Computed values

Task: estimate the r2SCAN result for Na2GeO3 in Cmc21.
Answer: maximum directional lattice thermal conductivity at 300 K from the Boltzmann transport equation with r2SCAN 6.16 W m-1 K-1 and r2SCAN gain in phonon thermal conductivity at 300 K with all elements monoisotopic 0.48 %

Task: estimate the r2SCAN result for GaGeO$_3$ in No. 162.
Answer: maximum directional lattice thermal conductivity at 300 K from the Boltzmann transport equation with r2SCAN 43.47 W m-1 K-1

Task: estimate the r2SCAN result for Cu2HgGeTeS3 in Cm.
Answer: maximum directional lattice thermal conductivity at 300 K from the Boltzmann transport equation with r2SCAN 1.45 W m-1 K-1

Q: What does r2SCAN give for Al$_2$GeTe in No. 122?
A: The maximum directional lattice thermal conductivity at 300 K from the Boltzmann transport equation with r2SCAN is 22.80 W m-1 K-1, the direction-averaged phonon thermal conductivity of the isotopically pure crystal at 300 K from the Boltzmann transport equation with r2SCAN is 23.59 W m-1 K-1, the 4-phonon to total scattering rate ratio for heat-carrying modes (phonon BTE, r2SCAN, 300 K) is 8.9 %, the cutoff MFP giving half of the total lattice thermal conductivity at 300 K by the BTE with the r2SCAN meta-GGA is 362.3 nm, the lattice thermal conductivity along the a axis at 300 K from the Boltzmann transport equation with r2SCAN is 22.80 W m-1 K-1 and the lattice thermal conductivity along the b axis at 300 K (BTE, r2SCAN) is 22.80 W m-1 K-1.

Q: What does r2SCAN give for CuHg2InS4 in I-4 (temperature: 300) (remark: without scattering by electrons)?
A: The maximum directional lattice thermal conductivity at 300 K from the Boltzmann transport equation with r2SCAN is 1.11 W m-1 K-1, the direction-averaged phonon thermal conductivity of the isotopically pure crystal at 300 K from the Boltzmann transport equation with r2SCAN is 1.03 W m-1 K-1, the lattice thermal conductivity along the a axis at 300 K from the Boltzmann transport equation with r2SCAN is 0.98 W m-1 K-1, the lattice thermal conductivity along the b axis at 300 K (BTE, r2SCAN) is 0.98 W m-1 K-1 and the κ$_{ph}$ ∥ c (300 K, BTE, r2SCAN) is 1.11 W m-1 K-1.

Task: estimate the r2SCAN result for Cu2CdSiSeS3 in Cm.
Answer: maximum directional lattice thermal conductivity at 300 K from the Boltzmann transport equation with r2SCAN 4.51 W m-1 K-1

Q: What does r2SCAN give for BiInO3 in Pna21?
A: The maximum directional lattice thermal conductivity at 300 K from the Boltzmann transport equation with r2SCAN is 3.35 W m-1 K-1.

Q: What does r2SCAN give for NaTa$_3$O$_8$ in No. 72?
A: The maximum directional lattice thermal conductivity at 300 K from the Boltzmann transport equation with r2SCAN is 4.04 W m-1 K-1.

Task: estimate the r2SCAN result for CaBeO$_2$ in No. 152.
Answer: maximum directional lattice thermal conductivity at 300 K from the Boltzmann transport equation with r2SCAN 10.59 W m-1 K-1

Q: What does r2SCAN give for Ba$_4$ZrO$_6$ in No. 167?
A: The maximum directional lattice thermal conductivity at 300 K from the Boltzmann transport equation with r2SCAN is 2.69 W m-1 K-1.

Task: estimate the r2SCAN result for TiGeO4 in Cmmm (temperature: 300).
Answer: maximum directional lattice thermal conductivity at 300 K from the Boltzmann transport equation with r2SCAN 27.62 W m-1 K-1, direction-averaged phonon thermal conductivity of the isotopically pure crystal at 300 K from the Boltzmann transport equation with r2SCAN 19.29 W m-1 K-1, 4-phonon to total scattering rate ratio for heat-carrying modes (phonon BTE, r2SCAN, 300 K) 6.5 %, cutoff MFP giving half of the total lattice thermal conductivity at 300 K by the BTE with the r2SCAN meta-GGA 23.2 nm, lattice thermal conductivity along the a axis at 300 K from the Boltzmann transport equation with r2SCAN 12.81 W m-1 K-1 and lattice thermal conductivity along the b axis at 300 K (BTE, r2SCAN) 16.54 W m-1 K-1

Measurements on CdTe (F-43m) find a thermal conductivity of 6.2 W/(m K).
Task: estimate the r2SCAN+rVV10 result for zinc-blende CdTe in No. 216 (temperature: 300).
Answer: maximum directional lattice thermal conductivity at 300 K from the Boltzmann transport equation with r2SCAN 5.58 W m-1 K-1, direction-averaged phonon thermal conductivity of the isotopically pure crystal at 300 K from the Boltzmann transport equation with r2SCAN 5.72 W m-1 K-1, 4-phonon to total scattering rate ratio for heat-carrying modes (phonon BTE, r2SCAN, 300 K) 35.1 %, cutoff MFP giving half of the total lattice thermal conductivity at 300 K by the BTE with the r2SCAN meta-GGA 158.0 nm, lattice thermal conductivity along the a axis at 300 K from the Boltzmann transport equation with r2SCAN 5.58 W m-1 K-1 and lattice thermal conductivity along the b axis at 300 K (BTE, r2SCAN) 5.58 W m-1 K-1